ωB97M-V//PBE0-D3(BJ) run on the gas-phase reaction SiH3(NSi2H6) + H2O → SiH3(OH) + disilazane, NSi2H6: disilylamido (remark: not checked against measurements; the barrier from the reactants' complex may be much higher) finished: apparent enthalpy barrier of the single step at 298 K, relative to infinitely separated reactants = 106.6 kJ mol⁻¹, ΔG‡ (298 K, 1 bar), one step, relative to separated reactants = 151 kJ mol⁻¹, ΔG‡ (500 K, 1 bar), one step, relative to separated reactants = 181 kJ mol⁻¹, ΔG‡ (700 K, 1 bar), one step, relative to separated reactants = 211 kJ mol⁻¹
r²SCAN run on a-InGaZnO (In:Ga:Zn = 3:2:1), O atom (of a hydroxyl; neighbours Ga at 1.91 Å (which has 5 O), In at 2.24 Å (6 O); H at 0.967 Å; 0.97 Å from the defect) at an O vacancy holding two H (charge +2; as one H on metal and a hydroxyl; the missing O was bonded to 2 In and 1 Zn; nearest metals In at 1.9 Å, Zn at 2.3 Å, In at 2.6 Å, Ga at 2.9 Å and Ga at 3.3 Å) (remark: such values missed their lab check; a learned potential made the glass) finished: ¹⁷O quadrupole coupling constant (C_Q) = -7.61 MHz, quadrupolar asymmetry = 0.77